First-principles data

At the DFT-r2SCAN level, ZrZn2Ge [I4/mmm] shows an average Bader charge of Zr of 1.40 e, an average Bader charge of Zn of -0.39 e and an average Bader charge of Ge of -0.63 e.
At the DFT-r2SCAN level, Cu₅PdNi₂ [C2/m, no. 12] shows an average Bader charge of Ni of 0.01 e, an average Bader charge of Pd of -0.39 e and an average Bader charge of Cu of 0.08 e.
At the r2SCAN+U level, V₂CoBaO₈ [P-3, no. 147] shows an average Bader charge of Ba of 1.68 e, an average Bader charge of Co of 1.79 e, an average Bader charge of V of 2.27 e and an average Bader charge of O of -1.00 e.
According to r2SCAN+rVV10, SnBa₂Se₃F₂ [Pnma, no. 62] has an average Bader charge of Ba of 1.60 e, an average Bader charge of Sn of 1.29 e, an average Bader charge of Se of -0.92 e and an average Bader charge of F of -0.86 e.
According to r2SCAN+rVV10, Zn₂BiKCl₈ [R-3, no. 148] has an average Bader charge of K of 0.91 e, an average Bader charge of Bi of 1.79 e, an average Bader charge of Zn of 1.17 e and an average Bader charge of Cl of -0.63 e.
According to DFT-r2SCAN, Ni₇Cr [P4/mmm, no. 123] has an average Bader charge of Cr of 0.85 e and an average Bader charge of Ni of -0.12 e.
At the DFT-r2SCAN level, Ga₂CaSe₄ [Fddd, no. 70] shows an average Bader charge of Ca of 1.56 e, an average Bader charge of Ga of 1.09 e and an average Bader charge of Se of -0.93 e.
According to DFT-r2SCAN, Zn₄CuBa [C2/m, no. 12] has an average Bader charge of Ba of 1.18 e, an average Bader charge of Cu of -0.29 e and an average Bader charge of Zn of -0.22 e.
At the r2SCAN+rVV10 level, CmBr2Cl [Pm] shows an average Bader charge of Cm of 2.00 e, an average Bader charge of Br of -0.64 e and an average Bader charge of Cl of -0.71 e.
At the DFT-r2SCAN level, MgGeO₃ [Pmma, no. 51] shows an average Bader charge of Mg of 1.77 e, an average Bader charge of Ge of 2.45 e and an average Bader charge of O of -1.41 e.
According to DFT-r2SCAN, Al₇Cu₅Ca [Imm2, no. 44] has an average Bader charge of Ca of 1.27 e, an average Bader charge of Cu of -1.24 e and an average Bader charge of Al of 0.71 e.
According to DFT-r2SCAN, ZrScN [P3m1, no. 156] has an average Bader charge of Sc of 1.43 e, an average Bader charge of Zr of 0.58 e and an average Bader charge of N of -2.01 e.